Pt₂Ni₂AgIrAl₆ (I4mm, tetragonal) | r²SCAN (remark: doubtful: the cell and its end members may not have kept one structure) | excess enthalpy over a mechanical mixture of P4mm PtNiAgAl$_{3}$ and P4mm PtNiIrAl$_{3}$: 16.72 meV atom⁻¹